Computed values

formula; symmetry; functional; atomic volume [A^3/atom]
RbLiPuCl6; P-31c; r²SCAN+rVV10; 30.7
Pt9RhZr2; P4/mmm, no. 123; r2SCAN meta-GGA; 15.9